compound & space group & case & theory & surface energy [J/m2] \\
\hline
Sr$_{2}$Ni$_{3}$ (10$\bar{1}$0) surface & P$\bar{3}$m1, trigonal & film 14.0 angstroms in thickness & MACE-MPA-0 (machine-learned potential) & 1.14 \\
cesium hydrosulfide (101) surface & I4/m, tetragonal & film 18.0 angstroms in thickness & DFT-r2SCAN & 0.19 \\